Calculations on the reaction O-H* + Hf(OMe)4 → O-Hf(OMe)3* + MeOH (first ligand exchange) on hydroxylated (101) surface of α-cristobalite SiO2, 4.9 OH nm⁻², all single silanols (lateral cell area of 1.63 nm²) with r2SCAN+rVV10 yield a d(H–O) at the TS (bond formed) of 1.37 Å, a d(Hf–O) at the TS (bond formed) of 2.35 Å, a TS bond length of the O–H bond that is cleaved of 1.09 Å, a TS bond length of the Hf–O bond that is cleaved of 2.20 Å and a lower bound on the size of the imaginary frequency along the reaction coordinate at the TS of 74 cm^-1.

With r2SCAN+rVV10, we obtain for the reaction OH* + benzotriazole → C6H4N3* + H2O on OH-terminated amorphous HfO2 (6.7 OH nm⁻²) (slab cell with a surface area of 1.19 nm²) (remark: one patch of a glass that a learned potential made; other bonds change too) a dTS(H–O) of the bond formed in the reaction of 1.14 Å, a dTS(Hf–N) of the bond formed in the reaction of 2.43 Å, a dTS(N–H) of the bond cleaved in the reaction of 1.37 Å and a lower bound for the imaginary normal-mode frequency of the first-order saddle point of 254 cm^-1.